Calculated properties

Crystal, Symmetry, System, Method, Remark, Result
Au2CaSiSTe3, Cm, -, r²SCAN, -, mean bond length between the Au site and its 4 nearest neighbours 2.740 Å
Zn3CdSe4, Pm, constrained to the MgZn3Se4 lattice, r²SCAN, -, ⟨dNN⟩ 2.454 Å; mean bond length between the Cd site and its 4 nearest neighbours 2.600 Å
FeRbTe2, C2/c, -, MACE-MPA-0 (machine-learned potential), -, compression modulus 13 GPa
γ-cesium lead iodide, Pnma, -, HSE06, -, softest optical mode frequency at q = 0 (negative if unstable) 14.75 cm^-1
potassium hydrosulfide, P2_1/m, +2.4% equibiaxial strain in (001), BEEF-vdW, -, E_strained − E_unstrained 2.364 meV/atom; mean in-plane stress (negative in compression) 0.697 GPa
PtCs2I2Br2, Pmm2, -, r²SCAN, -, atomic volume 46.9 Å³ per atom
AlBa3N3, P6_3/m, -, PET-OMat-S+D3(BJ) (machine-learned potential), -, E_f -0.80 eV/atom
Al4Ga3As7, I-4m2, -, r²SCAN, -, a-axis lattice constant 4.014 Å; c lattice constant 39.68 Å; crystallographic density Dx 4.372 g cm⁻³; ⟨dNN⟩ 2.456 Å
gallium arsenide, -, +2% equibiaxial strain in (110), SevenNet-0+D3(BJ) (machine-learned potential), -, E_strained − E_unstrained 6.132 meV/atom; mean in-plane stress (negative in compression) 2.123 GPa
HfSi4C5, P3m1, -, GFN1-xTB (tight binding), -, softest optical mode frequency at q = 0 (negative if unstable) 54.60 cm^-1
AgKAsCl6, C2, -, WC, "doubtful: the average over energy may be far from the value at the Fermi level itself, and can even change the other way", DOS within ~0.2 eV of EF 0.579 states/eV per atom
RbAu2PS4, I222, -, PBEsol, -, hole effective mass mh* harmonically averaged over directions 0.557 m_0; shear modulus (VRH average) 7.11 GPa; E_Hill 18.91 GPa; ν_VRH 0.330; longitudinal sound velocity vl (polycrystalline) 2.304 km/s
SnAu2BeS4, I-4, constrained to the BeAg2SnS4 lattice, mBJ, -, calculated Eg^dir 0.634 eV
W4S3Se5, P3m1, -, LDA, -, E_f -0.74 eV/atom
Sr3SbBr3, Pm-3m, -, HSE06, -, E_f -1.98 eV/atom
Ca2Cs2AsSb, P4mm, -, PBEsol, -, ε(0) 12.1
Ni2Ir3Co3Si4, I-42m, -, vdW-DF3-opt1, -, atomic volume 13.1 Å³ per atom
NbLiTe2, P6_3/mmc, -, LDA, -, hole effective mass mh* harmonically averaged over directions 0.805 m_0
Ba3Ti2O7, Fmm2, -, PBEsol+U, -, calculated Eg^dir 2.981 eV
ZnNbF6, P312, -, MACE-MPA-0 (machine-learned potential), without LO-TO splitting, maximum zone-center phonon frequency (no LO-TO splitting) 551 cm^-1
Ga3YN4, I-42m, constrained to the InGa3N4 lattice, HSE06, -, calculated electronic band gap 3.16 eV
Ga4CuNi2, I4/mmm, -, PBEsol, -, bulk resistivity at room temperature 13.7 μΩ·cm
SnAuCu, F-43m, -, HSE06, -, compression modulus 91 GPa
Sn5ZrN8, R-3m, -, PBEsol, -, hole effective mass mh* harmonically averaged over directions 0.796 m_0; shear modulus (VRH average) 91.66 GPa; E_Hill 235.0 GPa; elastic modulus C11 326.2 GPa; elastic modulus C12 119.2 GPa